| formula | space group | functional | shear modulus [GPa] | E [GPa] |
|---|---|---|---|---|
| NaZn$_{4}$As$_{3}$ | Amm2, no. 38 | r2SCAN+rVV10 | 17.5 | 45.8 |
| Tl2ZnTe4 | I-42d | r2SCAN+rVV10 | 9 | 23 |
| ZrFeSi | Pnma, no. 62 | r²SCAN | 97.7 | 241 |
| Li2PbF6 | R-3 | r2SCAN+rVV10 | 16 | 41 |
| TiCuBe | Imma, no. 74 | r²SCAN | 84 | 210 |
| cesium nitrite | P3$_{1}$21, no. 152 | r2SCAN+rVV10 | 9 | 23 |
| GdFeB$_{4}$ | Cmmm, no. 65 | r²SCAN | 181.8 | 415 |
| RbAuF$_{6}$ | R-3, no. 148 | r2SCAN+rVV10 | 12 | 30 |
| HgSnPo | P4/nmm, no. 129 | r2SCAN+rVV10 | 11.5 | 30.2 |
| AuVS$_{2}$ | R-3m, no. 166 | r²SCAN | 31 | 81 |
| LuOs$_{2}$Be$_{3}$ | P6/mmm, no. 191 | r²SCAN | 61 | 164 |
| LaAgHgAs$_{2}$ | P3m1, no. 156 | r2SCAN+rVV10 | 18 | 49 |